Computed values

According to RPBE//rev-vdW-DF2, SiH₂I₂ on (010)-oriented ScSi with a mixed Sc/Si terminating layer (crystal axes chosen so that c < a < b) (remark: the same calculation in rev-vdW-DF2 missed its lab check; an adsorbate has partly split; some starts fell apart, so it may be short-lived) has a binding energy to the surface (negative if bound) of -2.25 eV and a formation energy relative to HI(g), SiH₄(g) and H₂(g) of -3.48 eV.
At the DD-r²SCAN level, a Re_Ti center in rutile titanium dioxide (total magnetic moment 2 μB for q = +1 and 3 μB for q = 0, metastable configuration at q = +1) (remark: the carrier changes its orbital on the way; depends on the cell's size; the host also self-traps holes; from an extrapolated curve; such barriers missed their lab check, and real ones can be far lower) shows a classical barrier for hole capture at charge state 0 (configuration-coordinate diagram) of 0.68 eV.
At the harmonic transition-state theory on r²SCAN+rVV10//rev-vdW-DF2 level, the reaction TiCpCl3* + SiI3* → TiCpCl2* + SiClI3* on Si/Ti-terminated Ti5Si3(0001) (remark: the same calculation in rev-vdW-DF2 missed its lab check on barriers; run without spin, with rev-vdW-DF2's change with spin added; the program warned about an electronic state; the path may rise further; a much lower path may exist; only an estimate, as no saddle converged; further bonds break past the saddle) shows a log10(kf/s⁻¹) at 200 °C, per site at unit coverages of -9.6, a log10(kf/s⁻¹) at 300 °C, per site at unit coverages of -5.7 and a log10(kf/s⁻¹) at 400 °C, per site at unit coverages of -3.0.
At the RPBE on r²SCAN geometries level, one impact of a neutral 25 eV Ar atom on CH₃-passivated Si(111) surface with every top Si atom bonded to one CH₃ (θi = 0°, aimed at a spot 0.1 Å from the highest-lying Si atom, trajectory line 0.96 Å from H lying 2.3 Å above the top and 0.99 Å from H lying 2.3 Å above the top, T = 0 K, evaluated at the force maximum on the projectile) (remark: not checked against measurements; one trajectory, not a mean) shows a relative potential energy (reference: substrate at rest, projectile far from the surface) of 8.49 eV.